{"formula": "Ga3P2As", "sg": "Cm", "case": "neutral Ga-site vacancy (site 4 of 6), 36 atoms/cell", "xc": "DFT (PBEsol)", "remark": "doubtful", "net spin moment of the cell [μB]": 0.497, "largest spin moment on one atom [μB]": 0.054}
{"formula": "BiSbTe3", "sg": "P2_1/m", "case": "nanosheet, layer number N = 1", "xc": "DFT-LDA", "remark": "doubtful: it includes the strain energy of another functional's geometry", "formation energy [eV per atom]": -0.10}
{"formula": "RhSi", "sg": "P2_1/c", "case": "(010) surface, 9.2-Å-thick slab", "xc": "DFT-LDA", "remark": "doubtful: it includes the strain energy of another functional's geometry", "surface energy [J/m²]": 2.11}
{"formula": "Ag2AlGaTe4", "sg": "I-4", "xc": "WC", "electron effective mass [electron masses]": 0.06}
{"formula": "Ga2AsSb", "sg": "P3m1", "case": "(11-20) surface, 8.5-Å-thick slab", "xc": "DFT (PBE)", "electron affinity [eV]": 3.84}
{"formula": "Ga3AlSb4", "sg": "R3m", "case": "Si substituting for Ga (site 3 of 3), 16.7% Si", "xc": "DFT (PBEsol)", "calculated gap between filled and empty levels [eV]": 0.000}
{"formula": "CoCuGa3", "sg": "P3m1", "xc": "SevenNet-0 (machine-learned potential)", "lowest optical phonon at the zone centre (negative if imaginary) [cm⁻¹]": 91.10}
{"formula": "CrOCl", "case": "Se at the Cl position in a sheet, 12.5% Se-doped", "xc": "DFT-LDA", "remark": "doubtful", "work function [eV]": 5.52}
{"formula": "Sr4HfZr3O12", "sg": "P4/m", "xc": "DFT (PBE)", "calculated band gap [eV]": 3.66}
{"formula": "chalcopyrite CuGaTe2", "case": "(110) surface, 4.2-Å-thick slab", "xc": "DFT (PBEsol)", "electron affinity [eV]": 3.80}
{"formula": "CdHgSSe", "sg": "Pmm2", "case": "neutral S-on-Hg antisite, 32 atoms/cell", "xc": "HSEsol", "calculated gap between filled and empty levels [eV]": 0.920}
{"formula": "InP", "xc": "CHGNet 0.3.0 (machine-learned potential)", "shear modulus (Hill average) [GPa]": 15.87, "Young's modulus (Hill average) [GPa]": 42.53, "elastic constant C11 [GPa]": 62.52, "elastic constant C12 [GPa]": 35.32, "elastic constant C44 [GPa]": 17.58, "Poisson's ratio (Hill average)": 0.340, "expt.": "shear modulus = 36.5 GPa (zincblende, isotropic polycrystal average), Young's modulus = 93.8 GPa (zincblende, isotropic polycrystal average), C11 = 102.2 GPa (zinc-blende, single crystal, 298 K, average of three measurements, ultrasound velocity), C12 = 58 GPa (zincblende), C44 = 45.5 GPa, Poisson's ratio = 0.369 (zincblende, single crystal, 300 K, stress and transverse strain within {111} plane, from measured elastic constants, ultrasonic wave velocities)"}